When *PtF6 + *Al → *PtF5 + *AlF on Pt(111) is calculated with RPBE//rev-vdW-DF2 (remark: a lower minimum lies just before the saddle; no saddle was found on the path; the top lies below the separated reactants or products), the energy of the proposed path's top above the separately adsorbed reactants is -0.25 eV.